Computed values

| compound | case | theory | remark | ΔE_seg from a substitutional site in bulk RhAl (negative = attractive) [eV] |
|---|---|---|---|---|
| RhAl(110)/O-terminated α-quartz SiO₂(0001) coincidence interface with Ti substituted on Al sites | substituting for Al 0.8 Å from the interface plane, one solute atom per 1.25 nm², matched at 10:6 surface cells, rotated by 0°, SiO2 strained by 0.9% and -1.1% | r²SCAN | not checked against measurements; an idealized interface, with no sites tried inside the SiO2; the partner has distorted | -0.88 |